{"formula": "hafnon (HfSiO₄)", "case": "substitutional Fe impurity at the Si site", "xc": "r²SCAN", "d_NN(Fe–O) at q = +2 [Å]": 1.65, "Fe displacement from the ideal lattice site, charge state +2 [Å]": 0.00, "d_NN(Fe–O) at q = +1 [Å]": 1.70, "Fe displacement from the ideal lattice site, charge state +1 [Å]": 0.00, "d_NN(Fe–O) at q = 0 [Å]": 1.75, "Fe displacement from the ideal lattice site, charge state 0 [Å]": 0.00}